Calculated properties

Formula & System & Theory & Result \\
\hline
protolysis WO2Cl2 + (CH3)3CNH2 → WO2((CH3)3CNH)Cl + HCl (gas phase) & - & ωB97X-D3(BJ) & r(W–Cl) of the reacting bond in the first reactant 2.25 Å; Mayer bond order in reactant 1 of the W–Cl bond involved in the reaction 1.09; Hirshfeld partial charge on the W atom of the first reactant 0.78 e; H–N interatomic distance for the bond undergoing reaction in the second reactant 1.02 Å; MBO of the reacting H–N bond in reactant 2 0.99 \\
intermediate species in the vapor-phase ligand exchange of WO2Cl2 with AlH(CH3)2 producing WH(O)2Cl and Al(CH3)2Cl & singlet spin state, old bonds retained alongside the new & ωB97X-D3(BJ) & scissile W–Cl bond distance 2.51 Å; Mayer bond order of the reaction's scissile W–Cl bond 0.52; scissile Al–H bond distance 1.74 Å; Mayer bond order of the reaction's scissile Al–H bond 0.39; r(W–H) for the bond made in the reaction 1.81 Å; MBO(W–H) for the bond formed during the reaction 0.51 \\